DFT results

Crystal; Space group; System; Functional; Calculated electronic gap between occupied and empty levels [eV]
KPd2O3; R-3m; neutral V_O center, 24-site supercell; LDA; 0.058
Al2NP; R3m; Si_Al center (4-fold site), x_Si = 25%; PBE+D3(BJ); 0.000
Ga3Al5As4Sb4; P3m1; Be_Al center (site 4 of 5), x_Be = 20%; PBE0; 0.000
Mg2TiSiO6; Cm; neutral Mg vacancy (6-fold site), 30-atom cell; mBJ; 0.174